| crystal | space group | theory | result |
|---|---|---|---|
| orthorhombic La2O2(O2) | Amm2 | r²SCAN | electrons per atom (filled shells, La 5d) 1.1; band centre from the valence band top (filled shells, La 5d) -2.52 eV; electrons per atom (filled shells, La 4f) 0.2; band centre from the valence band top (filled shells, La 4f) -1.65 eV; electrons per atom (filled shells, O 2p) 4.5; band centre from the valence band top (filled shells, O 2p) -2.44 eV |
| orthorhombic TiV3W4 | Pmmm | r²SCAN | shear modulus 50.8 GPa; Young's modulus 142 GPa; Poisson ratio 0.40; density 13.2 g/cm³; hydrostatic bulk modulus 241 GPa; universal anisotropy index 0.56 |
| triclinic C7H11N3O3 | P-1 | r2SCAN+rVV10 | energy of formation -0.2 eV/atom |
| Na2CuNbS4 | P-42m | r2SCAN+rVV10 | calculated band gap 2.2 eV |